Simulation summary

CuAu-ordered GaAlAs2 (space group P-4m2), substitutional Sn impurity at the As site (Sn_As), alloy with ordered site occupancies / r2SCAN meta-GGA / nearest-neighbor Sn-Al distance (charge state 0) 2.58 Å / displacement of Sn from the lattice site in charge state 0 0.07 Å